Computed values

r²SCAN+rVV10 with HSE06 band edges gives Pm-3m Sc3InN(111) on 6H SiC(0001)B (remark: this method failed a lab check: a barrier's change between two metals on one substrate) a barrier height ΦBn of 0.45 eV and a barrier height ΦBp of 2.47 eV.
HSE predicts that Ni dopant on the interfacial Co site of the CoSi₂(001)/Si(001) contact, sevenfold interface structure (1.69×10¹⁴ atoms/cm²) (remark: an idealized interface; the same calculation in r2SCAN failed its lab check) has a ΦBn of 0.66 eV and a hole Schottky barrier height of 0.49 eV.
r²SCAN with hybrid band edges predicts that amorphous Sc0.8Nd0.2O1.29N0.14 on 4H-SiC (remark: a learned potential made the glass; this method failed a lab check: barrier for electrons; 4f levels left out) has a ΔEc (Sc₀.₈Nd₀.₂O₁.₂₉N₀.₁₄ minus 4H-SiC) of 0.462 eV.
r²SCAN+rVV10 with HSE06 band edges predicts that SiC(110) [F4̄3m] with a ThNi₂(101̄1) overlayer (remark: this method failed a lab check: a barrier's change between two metals on one substrate) has a barrier height ΦBn of 0.65 eV and a barrier height ΦBp of 1.58 eV.
r²SCAN+rVV10 with HSE06 band edges predicts that a Ta(110) coating on MgTiO₃(0001) has a barrier height ΦBn of 0.48 eV.
r²SCAN+rVV10 with HSE06 band edges predicts that Cu₂CdSiSe₄(010) with a NiSb(0001) overlayer (remark: this method failed a lab check: a barrier's change between two metals on one substrate) has a barrier height ΦBn of 0.36 eV and a barrier height ΦBp of 1.21 eV.
r²SCAN+rVV10 with HSE06 band edges gives P63/mmc Nb2AlC(10-10) on I41/a NbO2(100) (remark: this method failed a lab check: a barrier's change between two metals on one substrate) a barrier height ΦBn of 0.40 eV and a barrier height ΦBp of 1.12 eV.
r²SCAN with hybrid band edges gives an a-Si₀.₈Zr₀.₂O₁.₄₅N₀.₃₆ gate dielectric on 4H-SiC (remark: a learned potential made the glass; this method failed a lab check: barrier for electrons) a ΔEc (Si₀.₈Zr₀.₂O₁.₄₅N₀.₃₆ minus 4H-SiC) of 1.894 eV.
r²SCAN with HSE06 band edges gives C49-TiSi2 on F-terminated diamond(001) (remark: this method failed its lab check) a barrier height ΦBn of 0.66 eV and a barrier height ΦBp of 4.64 eV.
r²SCAN with hybrid band edges predicts that an a-Si₀.₇P₀.₃O₂.₁₅ gate dielectric on 4H-SiC (remark: a learned potential made the glass; this method failed a lab check: barrier for electrons) has a ΔEc (Si₀.₇P₀.₃O₂.₁₅ minus 4H-SiC) of 3.394 eV.
r²SCAN with HSE06 band edges gives a Zn/AlAs(110) Schottky junction (remark: this method failed a lab check: a barrier's change between two contacts on one III–V crystal; this method failed a lab check: a barrier's change between two nitrides or other such compounds on Si or Ge) a barrier height ΦBn of 0.96 eV and a barrier height ΦBp of 1.03 eV.
r²SCAN with HSE06 band edges gives a V₃Ge/GaN(101̄0) Schottky junction (remark: this method failed its lab check) a barrier height ΦBn of 0.62 eV and a barrier height ΦBp of 2.53 eV.
r²SCAN with HSE06 band edges gives NiB on diamond(001) (remark: this method failed its lab check) a barrier height ΦBn of 4.32 eV and a barrier height ΦBp of 0.98 eV.
HSE gives NiSi₀.₅Ge₀.₅(101̄)/Si₀.₅Ge₀.₅(111) interface with Y substituted for Ni (1.88×10¹⁴ atoms/cm²) (remark: another sort of site lies lower; a lone dopant may differ; an idealized interface; the same calculation in r2SCAN failed its lab check) a ΦBn of 0.35 eV and a hole Schottky barrier height of 0.57 eV.
r²SCAN with HSE06 band edges gives a Ni₂Si/Si(001) Schottky junction, with Pd segregated at the interface (remark: this method failed its lab check) a barrier height ΦBn of 0.58 eV and a barrier height ΦBp of 0.54 eV.
r²SCAN with HSE06 band edges predicts that an ErAs/BP(110) Schottky junction (remark: this method failed a lab check: a barrier's change between two contacts on one III–V crystal; this method failed a lab check: a barrier's change between two nitrides or other such compounds on Si or Ge; 4f levels left out) has a barrier height ΦBn of 1.36 eV and a barrier height ΦBp of 0.59 eV.
r²SCAN with HSE06 band edges gives Zr2Ni on InP(001) (remark: this method failed its lab check) a barrier height ΦBn of 0.21 eV and a barrier height ΦBp of 1.12 eV.
r²SCAN+rVV10 with HSE06 band edges gives HgI₂(001) with a WC(101̄0) overlayer (remark: this method failed a lab check: a barrier's change between two metals on one substrate) a barrier height ΦBn of 1.01 eV and a barrier height ΦBp of 0.76 eV.
r²SCAN with HSE06 band edges gives a ScIr/AlSb(110) Schottky junction (remark: this method failed its lab check) a barrier height ΦBn of 0.94 eV and a barrier height ΦBp of 0.63 eV.
r²SCAN with HSE06 band edges predicts that ZrZn2 on InP(110) (remark: this method failed its lab check) has a barrier height ΦBn of 0.17 eV and a barrier height ΦBp of 1.17 eV.
r²SCAN+rVV10 with HSE06 band edges predicts that a Ni(111) coating on WO₃(1̄01) has a barrier height ΦBn of 0.01 eV.
r²SCAN with HSE06 band edges predicts that a Zr₂Ni/AlN(101̄0) Schottky junction (remark: this method failed its lab check) has a barrier height ΦBn of 2.64 eV and a barrier height ΦBp of 2.97 eV.
r²SCAN+rVV10 with HSE06 band edges predicts that I4/mcm Hf2Si(101) on Pmc21 AlInN2(110) [wurtzite (10-10)] (remark: this method failed a lab check: a barrier's change between two metals on one substrate) has a barrier height ΦBn of 0.01 eV and a barrier height ΦBp of 2.50 eV.
r²SCAN+rVV10 with HSE06 band edges predicts that V(110) on SrF2(111) (fluorite structure) has a barrier height ΦBn of 2.30 eV.